| Formula | Symmetry | Functional | Result |
|---|---|---|---|
| Rh3GaB | P63/mmc | r2SCAN | mean Bader atomic volume of rhodium 15.4 Å³; mean Bader atomic volume of gallium 12.8 Å³; mean Bader atomic volume of boron 5.3 Å³ |
| Ca₂Mg₃Ag₂ | C2/m | r2SCAN | stiffness coefficient c11 56.9 GPa; stiffness coefficient c12 32.5 GPa; stiffness coefficient c13 22.3 GPa; stiffness coefficient c22 63.5 GPa; stiffness coefficient c23 36.2 GPa; stiffness coefficient c33 68.4 GPa |